Calculated properties

crystal; system; method; remark; result
aqueous cleavage of the Si-C bond of Si(OH)F2-CH2SiH3 (a cluster model of SiC or SiCO) by HF with H3O⁺; reactants plus 3 explicit H2O, preformed etchant complex conc. 1 M, associative mechanism; ωB97M-V/SMD//B3LYP-D4; this method missed its lab check; "Gibbs energy barrier at 25 °C (largest rise from the reactants or any minimum reached first) 144.3 kJ/mol; log10 of the Eyring rate per bond in s⁻¹ (25 °C, 1 mol/L of preassociated etchant) -12.5"
W–N bond breaking by acid (H3O⁺) hydrolysis at an oxidized tungsten nitride surface in water (cluster model: WO2(OH)-NHWO2OH); reactants plus 3 explicit H2O, etchant conc. 1 M, hydrolysis route; r²SCAN-D4/SMD//B3LYP-D4; "this method missed its lab check; the metal has fewer neighbors than in many solids, so may react far more easily than its film; the metal may hold too few waters; ωB97M-V's barriers on metals are below measured ones; forms with a further bridge, which can be much lower, were left out"; "Gibbs energy barrier at 25 °C (largest rise from the reactants or any minimum reached first) 36.5 kJ/mol; log10 of the Eyring rate per bond in s⁻¹ (25 °C, 1 mol/L of etchant) 6.4"